First-principles data

With r²SCAN, we obtain for MoRu4Al3 in P4/mmm a shear modulus G of 125 GPa, a Young modulus of 320 GPa, a Poisson's ratio σ of 0.28, a ρ of 8.84 g/cm3, a hydrostatic bulk modulus of 245 GPa and a universal anisotropy index A^U of 0.03.

With r²SCAN, we obtain for La8NiAl2 in C2/m a shear modulus G of 17.6 GPa, a Young modulus of 46.3 GPa, a Poisson's ratio σ of 0.31, a ρ of 6.16 g/cm3, a hydrostatic bulk modulus of 41.5 GPa and a universal anisotropy index A^U of 0.43.

With r²SCAN, we obtain for BaNiIn3 in I4mm a shear modulus G of 25.2 GPa, a Young modulus of 65.4 GPa, a Poisson's ratio σ of 0.30, a ρ of 6.95 g/cm3, a hydrostatic bulk modulus of 53.5 GPa and a universal anisotropy index A^U of 0.51.

Calculations on CrP3O9 in C2/c with r²SCAN+U yield a shear modulus G of 55.4 GPa, a Young modulus of 133 GPa, a Poisson's ratio σ of 0.20, a ρ of 3.01 g/cm3, a hydrostatic bulk modulus of 72.1 GPa and a universal anisotropy index A^U of 0.47.

With r²SCAN, we obtain for HfTi2 in P6/mmm a shear modulus G of 64.5 GPa, a Young modulus of 161 GPa, a Poisson's ratio σ of 0.24, a ρ of 7.93 g/cm3, a hydrostatic bulk modulus of 104 GPa and a universal anisotropy index A^U of 0.13.

With r²SCAN+U, we obtain for La3MoO6 in R-3 a shear modulus G of 38.5 GPa, a Young modulus of 105 GPa, a Poisson's ratio σ of 0.36, a ρ of 6.12 g/cm3, a hydrostatic bulk modulus of 116 GPa and a universal anisotropy index A^U of 1.2.

Calculations on Ir2ZnSn2 in P-3m1 with r²SCAN yield a shear modulus G of 58.2 GPa, a Young modulus of 156 GPa, a Poisson's ratio σ of 0.34, a ρ of 12.6 g/cm3, a hydrostatic bulk modulus of 159 GPa and a universal anisotropy index A^U of 0.30.

With r²SCAN, we obtain for Cu2Ag5 in I4/mmm a shear modulus G of 33.1 GPa, a Young modulus of 90.7 GPa, a Poisson's ratio σ of 0.37, a ρ of 10.1 g/cm3, a hydrostatic bulk modulus of 114 GPa and a universal anisotropy index A^U of 1.6.

With r²SCAN+rVV10, we obtain for CsRb3Cu2As2 in Pm a shear modulus G of 8.3 GPa, a Young modulus of 22.1 GPa, a Poisson's ratio σ of 0.33, a ρ of 4.45 g/cm3, a hydrostatic bulk modulus of 21.5 GPa and a universal anisotropy index A^U of 4.0.

Calculations on Ta3Rh2Pt3 in Immm with r²SCAN yield a shear modulus G of 113 GPa, a Young modulus of 296 GPa, a Poisson's ratio σ of 0.31, a ρ of 17.8 g/cm3, a hydrostatic bulk modulus of 262 GPa and a universal anisotropy index A^U of 0.52.

With r²SCAN, we obtain for BaRuV2O8 in C2/m a shear modulus G of 29.9 GPa, a Young modulus of 76.0 GPa, a Poisson's ratio σ of 0.27, a ρ of 4.23 g/cm3, a hydrostatic bulk modulus of 45.8 GPa and a universal anisotropy index A^U of 1.2.

With r²SCAN, we obtain for Ca3LaPt4 in P4/mmm a shear modulus G of 30.9 GPa, a Young modulus of 82.3 GPa, a Poisson's ratio σ of 0.33, a ρ of 9.92 g/cm3, a hydrostatic bulk modulus of 81.0 GPa and a universal anisotropy index A^U of 0.01.